Calculated properties

We ran DD-r2SCANH on ZrGeO4 (Cmmm) (-2.25% uniaxial strain along [100]) and found that its calculated bandgap is 3.89 eV.